r2SCAN+rVV10 predicts that one Ar atom in phosphorus-doped oxide (PSG) with 1 P per 8 Si (Si₃₂P₄O₇₄ cell) (transition state at the bottleneck of one cell, in a ring of 8 Si, 2 P and 10 O atoms, centered 2.11 Å from the nearest atom of the unperturbed glass, shortest contact Ar–O 2.81 Å) (remark: the glass is a bond-switching model) has an argon partial charge from Bader analysis of 0.00 e, a maximum displacement d_max of any glass atom of 1.10 Å and a glass-network distortion energy ΔE_dist of 0.71 eV.
r2SCAN+rVV10 predicts that one Ar atom in methyl-terminated OSG (SiCOH) with Me/Si ≈ 0.67 (Si₂₇C₁₈O₄₅H₅₄ cell) (static geometry at the minimum-energy site of one simulation cell, centre 2.79 Å from the closest atom of the guest-free glass, closest contact Ar···H = 2.89 Å) (remark: the glass is a bond-switching model) has an argon partial charge from Bader analysis of 0.00 e, a maximum displacement d_max of any glass atom of 0.14 Å and a glass-network distortion energy ΔE_dist of 0.00 eV.